Crystal & Space group & System & Method & Remark & Result \\
\hline
wurtzite AlN & P63mc, hexagonal & Be_Al–V_N complex, charge -1, spin 1/2, about Cs symmetry, nucleus: Al with 3 N at 1.92 to 1.96 Å, 2.98 Å from the atom with the most spin, mean of 2 alike & r2SCAN on HSE06 geometries & - & spin-up minus spin-down electron count in the atom's Voronoi cell 0.153 electrons \\
3-atom nickel cluster adsorbed on the α-cristobalite SiO2(101) surface bearing 2.4 trimethylsiloxy and 2.4 OH groups per nm² & - & unreacted with the surface & r2SCAN+rVV10 & this method missed its lab check; an atom lies within the surface; may include a change of the surface itself; rests on an intact structure that is metastable against reacting with the surface & heaped or upright form energy, taken relative to the flat-lying form 0.25 eV \\
amorphous 1:3:2 indium-gallium-zinc oxide & - & O atom (bonded to 1 Ga and 3 Zn; 2.32 Å from the defect) at interstitial H (charge -1; as H on metal; nearest metals Ga at 1.6 Å, Zn at 2.3 Å, Zn at 2.4 Å, Ga at 2.7 Å and Zn at 3.1 Å) & r2SCAN & not checked against measurements; a learned potential made the glass; usually not the lowest form at this charge; without the cell's charged background, about 0.2 eV higher per unit of positive charge; with the core hole its sign may differ & initial-state O 1s core-level binding energy shift relative to the O average in the defect-free film 0.09 eV; defect-induced initial-state shift in the O 1s binding energy of the same atom -0.20 eV \\
added Pt atom in a-Si3N4 & - & charge 0, mean over cells' lowest sites & r2SCAN+rVV10 on r2SCAN geometries & not checked against measurements; a learned potential made the glass; the guest binds to a flaw of the glass in some cells; the glass settled further in some cells & solution energy referenced to bulk Pt 1.29 eV; solution energy with a gas-phase Pt atom as reference -4.82 eV \\
interstitial Zn near the interface of amorphous Al2O3 on amorphous InGa3Zn2O8 & - & 5.8 Å into the amorphous InGa3Zn2O8 from interface 1, bonded to 3 O at charge +2, Fermi level at the VBM of amorphous InGa3Zn2O8, against hcp Zn & r2SCAN & one site in one model; not checked against measurements & formation energy of the defect with charge q = +2 -3.62 eV \\
tetragonal Ti2CN & I41/amd, tetragonal & Mn_N, an ordered alloy & RPBE on r2SCAN geometries & not checked against measurements & heat of solution of manganese (references: bulk Mn, N2) 6.61 eV \\
dissociation of adsorbed HCOOH into adsorbed HCOO and H on (CH3)3CN-precovered Mo(321) (3.0 (CH3)3CN per nm²) & - & 1.67 nm² cell & r2SCAN+rVV10//rev-vdW-DF2 & the same calculation in rev-vdW-DF2 missed its lab check on clean surfaces' barriers; the layer has a lower arrangement that the search missed; counts from the reactant's rearranged layer; the search may have missed a lower arrangement of the layer; the clean surface's cell may differ in width & transition-state destabilization relative to the clean surface, both energies referenced to the gas (positive = less stable) 0.18 eV \\
rutile SnO2 & P42/mnm, tetragonal & Al_Sn, charge -1 & HSE06 (partly with r2SCAN force constants) + T-matrix & not checked against measurements; the defect's scattering is probably a little low; a charged defect's resonance can depend on the cell's size & lowest frequency of resonant phonon scattering, identified from phase shifts, sharp or broad 4.6 THz \\
Ge at an Ru site in a-Ru46W28N26 & - & mean over sites & RPBE on r2SCAN geometries & not checked against measurements; a learned potential made the glass; only 2 sites gave a value; sites were chosen for an easy hop of the host's atom & E_bind to an adjacent Ru vacancy (> 0 for attraction) 0.31 eV \\
(10-11) face of ruthenium with one tin atom incorporated substitutionally in its first atomic layer & - & - & rev-vdW-DF2 & this method missed its lab check on pure metals & formation energy of substitutional Sn on the Ru site (relative to bulk solid α-Sn and Ru) -1.92 eV; E_seg (vs. equivalent site 4.4 Å deep, negative when this site is preferred) -2.70 eV \\
monoclinic ZrO2 & P21/c & C on O's site next to Si on Zr's site, charge +1, spin 1/2, on the O site with 4 Zr at a mean 2.21 Å, about C1 symmetry, nucleus: Zr with 7 O at 2.02 to 2.31 Å, 3.21 Å from the atom with the most spin & HSE06 & this charge is never the stable one; the isotropic part is numerically unsure by about 3 MHz; the isotropic part lacks core polarization & ⁹¹Zr principal hyperfine coupling constant of smallest magnitude -8.03 MHz; A(⁹¹Zr) principal value (middle in magnitude) -8.46 MHz; largest-magnitude principal value of the ⁹¹Zr hyperfine tensor -12.1 MHz \\
diamond (Fd-3m) with B on 0.781% of the C sites (1.4×10²¹ cm⁻³) & - & periodic array of neutral dopants, at the undoped r2SCAN lattice, no spin-orbit coupling & r2SCAN & the same calculation in HSE06 missed its lab check & calculated doping-induced change in the separation of the host-like conduction and valence band edges -0.105 eV \\
aqueous cleavage of the Si-H bond of SiH-H on an edge of a ten-atom cage cut from silicon and capped with H, as on a (100) face (a cluster model of silicon) by OH⁻ with N(CH3)4⁺ & - & 3 further explicit waters, etchant at 1 mol/L, its parts already together, associative path & ωB97M-V/C-PCM//B3LYP-D4 & this method missed its lab check & ΔG(separated reactants → reactant complex) at 25 °C 38.7 kJ/mol; G(TS1) − G(separated reactants) for Si–O formation at 25 °C 37.3 kJ/mol; relative free energy ΔG of the adduct IM1 at 25 °C (separated reactants taken as zero) 7.8 kJ/mol; ΔG(isolated reactants → transition state 2) for cleavage of the Si–H bond at 25 °C 54.0 kJ/mol; ΔG of the second intermediate vs. separated reactants (bond broken, new group bound to the center, 25 °C) 39.0 kJ/mol; ΔG of the product complex vs. separated reactants (25 °C) -60.2 kJ/mol \\
amorphous In-Ga-O with In:Ga = 3:1 & - & In atom (with a share of the trapped electrons; neighbours O at 2.14, 2.19, 2.22 and 2.32 Å; nearest metal In at 2.96 Å; 2.68 Å from the defect) at interstitial H (charge -1; as a hydroxyl; nearest metals Ga at 2.4 Å, In at 2.6 Å, In at 2.7 Å, In at 2.8 Å and In at 2.9 Å) & r2SCAN & such values missed their lab check, which had only other elements; a learned potential made the glass; metals trap two of the electrons, and in HSE06 such forms are almost never as stable as charge +1; includes a lasting rearrangement of the glass; the sign means little, as η is near 1 & quadrupole coupling constant C_Q of ¹¹⁵In 269 MHz; quadrupolar asymmetry 0.83 \\
BH2 adsorbed on a (211) rhodium surface already carrying 1.7 acetylacetonate groups per square nanometer & - & 1.78 nm² cell, acac: acetylacetonate & rev-vdW-DF2 & an adsorbed state may be short-lived & net adsorbate charge (Bader partitioning of the electron density) -0.05 e; adsorbate-induced work function change 0.02 eV; top harmonic vibrational frequency of the adsorbed species 1793 1/cm \\
clean Al(110) + 6.7 Br/nm² & - & recoil ejection of AlBr from the surface, kick along the outward normal to the group AlBr as a whole with ligands that it shared with its neighbours, which has 7 Al-Al, 1 Al-Br and 1 Br-Al bonds to the surface and whose Al lies 2.24 Å below the highest atom, 0.90 nm² cell at 0 K & RPBE on r2SCAN geometries & the same calculation in r2SCAN missed its lab check on differences between elements' cohesive energies & energy to remove a neutral AlBr fragment to infinity without any relaxation 1.96 eV \\